DFT results

Q: What does r2SCAN meta-GGA give for a missing selenium atom neighboring a missing tungsten atom in 2H-tungsten diselenide (remark: a lower state of v_Se–v_W(-1) may be missing)?
A: The (0/1-) level relative to the valence band maximum is 0.36 eV.

Q: What does PBE0 give for a missing oxygen atom neighboring hydrogen in an interstitial position in polar orthorhombic hafnium oxide (Pca2₁)?
A: The pair binding energy (energy cost of separating the pair) for v(O)•• + Hᵢ• -> (v(O)-Hᵢ)••• is -0.14 eV, the pair binding energy (energy cost of separating the pair) for v(O)× + Hᵢ′ -> (v(O)-Hᵢ)′ is 0.72 eV and the pair binding energy (energy cost of separating the pair) for v(O)′′ + Hᵢ′ -> (v(O)-Hᵢ)′′′ is 0.54 eV.

Q: What does HSE06 hybrid DFT give for the (001) surface of NbSbF₁₀ (P1̄) (outermost layer F, subsurface F and F, from the bulk band edges)?
A: The IP is 11.9 eV.

Task: estimate the HSE06 hybrid DFT result for a lithium dopant on a magnesium site in MgAl₂O₄ (magnesium aluminate) (Cmcm) (remark: further charges may be stable).
Answer: (0/1-) level relative to the valence band maximum 0.71 eV and (0/1-) level's depth below the conduction band minimum 6.41 eV

Q: What does r2SCAN meta-GGA give for the (101̄1) surface of CaCuP (P6₃/mmc) (outermost layer half a layer of Ca, subsurface Cu)?
A: The shift of the outer Ca atoms toward the vacuum, relative to the slab midplane is -0.35 Å.

Task: estimate the r2SCAN with HSE06 band edges result for an yttrium antisite on the lanthanum site in perovskite lanthanum yttrium oxide (in the growth that favours it most) (remark: further charges may be stable).
Answer: defect formation energy with E_F halfway between the VBM and CBM 0.52 eV

Q: What does r2SCAN with HSE06 band edges give for a nitrogen dopant on an oxygen site in AgBi₃O₂(PO₄)₂ (P1) (site 1a at 0.21 0.51 0.73) (remark: further charges may be stable)?
A: The N_unpaired (q = 0) is 1 and the N_unpaired (q = -1) is 0.00.

Task: estimate the r2SCAN+rVV10 result for the (0001) surface of HgIn₄As₄Se (R3m) (outermost layer Hg, subsurface Se).
Answer: electron work function 5.2 eV

Task: estimate the HSE06 hybrid DFT result for the (010) surface of krauskopfite (BaSi₂O₄(OH)₂·2H₂O) (outermost layer H (out of O₂H), subsurface H, OH, O, H, SiOH, 2 O (out of O₂H) and BaO, from the bulk band edges).
Answer: IP 7.7 eV

Q: What does r2SCAN meta-GGA give for the (010) surface of TlFe2Se2 (Cmcm) (ending in Tl over Se)?
A: The theoretical forbidden gap width at the crystal surface is 0.22 eV.

Task: estimate the HSE06 hybrid DFT result for the (112̄0) surface of Rb₄CdBr₆ (R3̄c) (outermost layer 2 Rb, subsurface 2 Br, from the bulk band edges).
Answer: electron affinity (EA) 1.8 eV

Task: estimate the r2SCAN with HSE06 band edges result for In on Ga's site in zinc-blende GaAs (F-43m) (in the growth that favours it most).
Answer: defect formation energy with E_F halfway between the VBM and CBM 0.19 eV

Q: What does r2SCAN with HSE06 band edges give for a nitrogen dopant on an oxygen site in AgPO₃ (silver metaphosphate) (P2₁/c) (site 4e at 0.43 0.63 0.29) (remark: further charges may be stable)?
A: The zero-phonon energy for electron capture at a centre of charge 0 is 2.58 eV, the E_rel (e⁻ capture at q = 0) is 0.78 eV, the mean phonon energy E_ph for capture of an electron by the 0 charge state is 65 meV, the classical activation energy for non-radiative electron capture by a centre of charge 0 is 1.03 eV, the free-to-bound emission peak (radiative electron capture, initial q = 0) is 1.80 eV and the emission bandwidth at 300 K for electron capture by a center of charge 0 is 0.58 eV.

Task: estimate the r2SCAN with HSE06 band edges result for a chlorine dopant on a sulfur site in AgCu₂PS₄ (I4̄2m) (in the growth that favours it most).
Answer: defect formation energy with E_F halfway between the VBM and CBM 1.36 eV

Q: What does r2SCAN meta-GGA give for the (111) surface of ZrCo₄Zn (F4̄3m) (outermost layer 3 Co, subsurface Zr)?
A: The electron work function is 4.7 eV.

Q: What does r2SCAN meta-GGA give for the (100) surface of MgVRhIr (P4mm) (outermost layer half a layer of RhIr, subsurface MgV)?
A: The shift of the outer Rh atoms toward the vacuum, relative to the slab midplane is -0.20 Å and the shift of the outer Ir atoms toward the vacuum, relative to the slab midplane is -0.12 Å.

Task: estimate the r2SCAN meta-GGA result for a random alloy of Zr0.75Y0.25B12 (Fm-3m).
Answer: ΔH_f -0.2 eV atom⁻¹

Q: What does r2SCAN meta-GGA give for the (001) surface of Lu₃Cu₄Si₄ (Immm) (outermost layer LuSi₂, subsurface Lu and, on the other side, outermost layer Lu, subsurface 2 Cu)?
A: The averaged surface energy E_surf is 1.79 J/m^2 and the average isotropic surface stress (positive = tensile) is 1.5 N/m.

Task: estimate the DD-RSH-CAM result for a selenium dopant on an arsenic site in Sr₃SnAs₄ (Pnma) (site 4c at 0.18 0.25 0.79) (remark: further charges may be stable).
Answer: (1+/0) level relative to the valence band maximum 1.17 eV and (1+/0) level's depth below the conduction band minimum 0.01 eV

Q: What does r2SCAN+rVV10 with HSE06 band edges give for a chromium dopant on a magnesium site in Cu₂MgGeTe₄ (I4̄2m) (in the growth that favours it most) (remark: further charges may be stable)?
A: The formation energy E_f of the defect with charge 0 for a Fermi level at the top of the valence band is 0.90 eV, the formation energy E_f of the defect with charge -1 for a Fermi level at the top of the valence band is 1.61 eV and the formation energy E_f of the defect with charge -2 for a Fermi level at the top of the valence band is 3.44 eV.

Q: What does r2SCAN+U give for Mn₂As₂O₇ (manganese pyroarsenate) (C2/m)?
A: The ΔH_f is -1.8 eV atom⁻¹.

Q: What does HSE06 hybrid DFT give for Mg on Zn's site next to a vacancy of Zn in InGaZnO4 (P2/m) (an ordered alloy) (remark: the host may rearrange around Mg_Zn–v_Zn(+1); a lower state of Mg_Zn–v_Zn(+1) may be missing)?
A: The defect magnetic moment μ in the q = +1 state is 1 Bohr magnetons.

Q: What does r2SCAN with HSE06 band edges give for interstitial Ti in Zr5Ti7O24 (Pc) (in the growth that favours it most) (remark: further charges may be stable)?
A: The defect formation energy with E_F halfway between the VBM and CBM is -3.38 eV.

Task: estimate the r2SCAN with HSE06 band edges result for a chlorine dopant on an oxygen site in Mo₂O₄(P₂O₇) (Pnma) (site 4c at 0.05 0.25 0.08).
Answer: (1+/0) level relative to the valence band maximum 2.69 eV and (1+/0) level's depth below the conduction band minimum 1.53 eV

Q: What does r2SCAN meta-GGA give for the (001) surface of Ca₂Fe₂Ge₂C (C2/m) (outermost layer CaGe, subsurface Fe)?
A: The shift of the outer Ge atoms toward the vacuum, relative to the slab midplane is -0.06 Å and the shift of the outer Ca atoms toward the vacuum, relative to the slab midplane is -0.03 Å.

Q: What does r2SCAN with HSE06 band edges give for interstitial magnesium in Mg₃Al₁₄O₂₄ (Cm) (in the growth that favours it most)?
A: The formation energy E_f of the defect with charge +2 for a Fermi level at the top of the valence band is -8.71 eV.

Task: estimate the r2SCAN+rVV10 result for the (01-1) surface of C36H34N2NiO6 (P-1) (ending in H over H (out of C2OH), H, CH, H, H (out of CH2), C2H (out of C3H2), C (out of CN), N (out of CN), CH (out of C3H2), CH (out of CH2), H, C, C2O (out of C2OH) and 3 H).
Answer: sphere-integrated magnetic moment of the topmost nickel atoms 1.64 Bohr magnetons

Task: estimate the r2SCAN meta-GGA result for the (100) surface of Na(H₃PO₄)(H₂PO₄) (hemisodium phosphate) (P2₁/c) (outermost layer H, subsurface H and O, from the bulk band edges).
Answer: IP 8.4 eV

Task: estimate the r2SCAN+rVV10 with HSE06 band edges result for a sulfur antisite on the fluorine site in RhSF (P3m1) (in the growth that favours it most) (remark: further charges may be stable).
Answer: defect formation energy with E_F halfway between the VBM and CBM 1.05 eV

Task: estimate the HSE06 hybrid DFT result for a substitutionally disordered alloy of SrGe₀.₁₂₅Si₀.₈₇₅O₃ (C2/c).
Answer: theoretical E_g^SOC 6.15 eV, theoretical direct gap E_g^dir 6.28 eV and theoretical bowing constant of the band gap 1.16 eV

Task: estimate the r2SCAN meta-GGA result for the (111) surface of Co₂RhPt (P4/mmm) (outermost layer Co₂RhPt, subsurface Co₂RhPt).
Answer: mean of the two principal surface stresses (tension positive) 2.3 N/m

Task: estimate the r2SCAN+rVV10 result for CaPdCl₆ (P3̄1c).
Answer: ΔH_f -1.4 eV atom⁻¹